Computed values

SnPb2SiCGe3(0 1 0) in Amm2, No. 38 (20.7 Å film) was studied in DFT (r2SCAN) (remark: doubtful: it includes the strain energy of another functional's geometry), where its surface energy equals 0.9 J/m2.
ilmenite MgSnO3(11-20) (7.9 Å film) was studied in rigid-ion Morse (force field), where its surface energy equals 1.9 J/m2.
B1 CdTe(1 1 0) (8.6 Å film) was studied in DFT (LDA) (remark: doubtful: it includes the strain energy of another functional's geometry), where its surface energy equals 0.5 J/m2.
The (001) surface of Ga2Al2SiO8 in C2/m (22.4 Å film) was studied in DFT-PBEsol, where its surface energy equals 1.6 J/m2.
Within MACE-MPA-0+D3(BJ) (machine-learned potential), SrCaTi2O6(1 0 0) in I-42m, No. 121 (5.5 Å film) is found to have a surface energy of 1.2 J/m2.
MoP(11-20) in P63/mmc, No. 194 (4.8 Å film) was studied in DFT-PBEsol, where its surface energy equals 2.4 J/m2.
Within DFT (LDA), TlSe-type TlInSe2(1 0 1) (5.2 Å film) (remark: doubtful: it includes the strain energy of another functional's geometry) is found to have a surface energy of 0.4 J/m2.
The (110) surface of NiCu3 in Pmmm (4.1 Å film) was studied in DFT-PBEsol (remark: doubtful: it includes the strain energy of another functional's geometry), where its surface energy equals 2.2 J/m2.
W2MoSi6(0 0 1) in C222, No. 21 (6.6 Å film) was studied in r²SCAN+D3(BJ), where its surface energy equals 2.6 J/m2.
rhombohedral MoB2(11-20) (9.0 Å film) was studied in DFT-PBEsol, where its surface energy equals 3.4 J/m2.
Pt2Si3(0001) in P63/mmc, No. 194 (12.1 Å film) was studied in optB88-vdW (remark: doubtful: it includes the strain energy of another functional's geometry), where its surface energy equals 1.2 J/m2.
Within DFT-PBEsol, CoNiSi4(1 0 0) in C2/m, No. 12 (18.5 Å film) is found to have a surface energy of 1.5 J/m2.